Simulation summary

| Crystal | Symmetry | Case | Method | Remark | Result | experiment |
|---|---|---|---|---|---|---|
| In$_{3}$U | Pm-3m, cubic | - | HISS | not the ground state | average DOS within approximately ±0.2 eV of the Fermi level 0.340 states/eV per atom; degree of spin polarisation around E$_{F}$ -23.36 %; largest local magnetic moment (spin contribution) 2.731 μB | ordered moment 1 μB (AuCu3 type, for U, neutron diffraction or Mössbauer) |
| Nb3Si2 | P4/mbm | +1.6% biaxial strain in the (100) plane, other dimensions held | PBEsol | - | average DOS within approximately ±0.2 eV of the Fermi level 0.700 states/eV per atom; energy relative to the unstrained structure 10.25 meV atom⁻¹; half-trace of the in-plane stress tensor (compression negative) 6.939 GPa | - |
| C15 Cr$_{2}$Nb | Fd-3m, cubic | -1% strain applied along the [110] axis | PBEsol | - | average DOS within approximately ±0.2 eV of the Fermi level 1.165 states/eV per atom; energy relative to the unstrained structure 0.839 meV atom⁻¹; stress along the uniaxial loading direction (positive for tension) -1.892 GPa | - |
| InLaS$_{2}$ | R-3m, rhombohedral | - | HSE06 | - | average DOS within approximately ±0.2 eV of the Fermi level 0.333 states/eV per atom; avg. Fermi velocity v$_{F}$ 6.001 10⁵ m/s | - |
| Cu8Ga | I4/mmm | - | PBEsol | - | average DOS within approximately ±0.2 eV of the Fermi level 0.305 states/eV per atom | - |
| CoCu$_{4}$In | F-43m, cubic | +1.6% (001) biaxial strain, out-of-plane dimension fixed | PBEsol | - | average DOS within approximately ±0.2 eV of the Fermi level 0.854 states/eV per atom; degree of spin polarisation around E$_{F}$ -54.77 %; largest local magnetic moment (spin contribution) 1.183 μB; energy relative to the unstrained structure 4.886 meV atom⁻¹; half-trace of the in-plane stress tensor (compression negative) 4.605 GPa | - |
| As$_{2}$CSi | Pmn2$_{1}$, orthorhombic | - | r2SCAN+D3(BJ) | - | average DOS within approximately ±0.2 eV of the Fermi level 0.051 states/eV per atom | - |
| AgAl$_{3}$Cu$_{3}$ | R3m, rhombohedral | - | PBEsol | - | average DOS within approximately ±0.2 eV of the Fermi level 0.298 states/eV per atom | - |
| Nb3C | Cmcm | - | PBEsol | - | average DOS within approximately ±0.2 eV of the Fermi level 0.484 states/eV per atom | - |
| Mn$_{4}$Ti$_{5}$W | P4/mmm, tetragonal | pressure: 12 GPa | TASK | - | average DOS within approximately ±0.2 eV of the Fermi level 0.962 states/eV per atom | - |
| Se$_{2}$SiTa | P6$_{3}$/mmc, hexagonal | - | HSE06 | - | average DOS within approximately ±0.2 eV of the Fermi level 0.310 states/eV per atom; G$_{H}$ 38.10 GPa; Young's modulus (Voigt–Reuss–Hill average) 97.31 GPa; C$_{11}$ 147.6 GPa; C$_{12}$ 35.18 GPa; C$_{13}$ 21.99 GPa | - |
| Cu$_{3}$Nb$_{2}$ | P4/nmm, tetragonal | - | MS-PBEl | - | average DOS within approximately ±0.2 eV of the Fermi level 0.787 states/eV per atom | - |